Calculated properties

When adsorbed AlF on Mo(321) is calculated with r2SCAN+rVV10//rev-vdW-DF2 (remark: the same calculation in rev-vdW-DF2 missed its lab check), the binding energy to the surface (negative if bound) is -3.59 eV and the E_form (ref. Al(s), HF(g), H2(g)) is -3.13 eV.
We ran rev-vdW-DF2 on adsorbed CO on Ru(10-15) (remark: this method missed its lab check) and found that its binding energy to the surface (negative if bound) is -2.17 eV and its formation energy w.r.t. CH4(g) + H2O(g) + H2(g) is 0.58 eV.